cubic spinel cadmium indium oxide, +1% uniaxial strain parallel to [001] by PET-OMat-S (machine-learned potential) → energy relative to the unstrained cell 0.338 meV/atom, uniaxial stress, positive in tension 0.685 GPa
monoclinic GaAl₃As₂PSb (Pm), under biaxial strain of +1% in the (001) plane by PET-OMAD-S (machine-learned potential) → energy relative to the unstrained cell 2.002 meV/atom, mean in-plane stress, positive in tension 1.336 GPa